clean, dimerized Si0.5Ge0.5(100) with p(2x2) dimer buckling, surface Ge atom (bonded to 2 Si and Ge, and to Cl of the adsorbate; 0.5 Å below the adsorbate-free surface's top heavy atom) beside reacted ClF3 (split into Cl (on Ge) and 3 × F (on Si)), surface coverage 0.82 nm⁻²
functional: r2SCAN+rVV10
remark: one random arrangement of the alloy; other products may be lower
min. Ge-Si bond distance: 2.41 Å
longest Ge–Si bond length: 2.45 Å
internuclear distance of the germanium-germanium bond: 2.44 Å
Ge–Cl(ads) bond length: 2.17 Å